Crystal, Space group, experimental value, Functional, Formation energy from the elements [eV/atom]
(OF2)(PF5), P1, -, r2SCANh, -1.9
CGa3Ta5, #193, -, r2SCAN, -0.5
BiInTe, Pnma, -, rev-vdW-DF2, -0.2
BeGeAs2, I-42d, -, r2SCAN, -0.2
GeH2Rb2, #2, -, r2SCAN, -0.1
AlLi2Mg, #216, -, r2SCAN, -0.1
gallium(III) sulfide, #44, Ga2S3 (Cc): formation enthalpy = -516.3 kJ/mol (298 K), r2SCAN, -0.8
TlAgBi2SnSe3S2, R3m, -, r2SCAN+rVV10, -0.4
F4InO2Ta, #14, -, HSE06, -2.8
copper(II) chloride, #58, CuCl2 (C2/m): formation enthalpy = -220.1 kJ/mol (298 K), r2SCAN+rVV10, -0.8
Hg2KMo2NbSe3Te3, #157, -, r2SCAN+rVV10, -0.6
Al4As3Ga2Sb3, #122, -, r2SCAN+rVV10, -0.4
Y2AsBr2, R-3m, -, LDA, -1.8
YTe3Se, P4/nmm, -, vdW-DF3-opt2, -0.9
Cs5NiO4, #14, -, r2SCAN+U, -1.2
B6CoMgNb, #51, -, PBEsol, -0.4
BaPdCu, P-6m2, -, LDA, -0.3
ORb6, #65, -, optB86b-vdW, -0.5
hexagonal ErInO3, -, -, r2SCAN, -2.9
FeIrMnSi, #129, -, r2SCAN, -0.4
BiNb, #129, -, r2SCAN, 0.0
Mg2BeN2, I4/mmm, -, r2SCAN, -1.0
Th2S3-type Ti2O3, Pnma, "Ti2O3 (trigonal, R-3c): formation enthalpy = -1521 kJ/mol (298 K)", r2SCAN, -3.2
AlIr2O6, #58, -, r2SCAN, -1.5
As2In2SSe2Zn3, #44, -, r2SCAN, -0.6
Cu3Ga2O6Sc, #193, -, r2SCAN+U, -1.9
cubic strontium ferrate(IV), -, -, r2SCAN, -2.3
BeCaP2, #62, -, r2SCAN, -0.9
O8Pt3Sn, #10, -, r2SCAN, -0.9
Cs2P4O11, Fmm2, -, HSEsol, -2.3
N5ScZr4, #87, -, r2SCAN, -2.0
MoS4W, #59, -, HSE06+D3, -0.9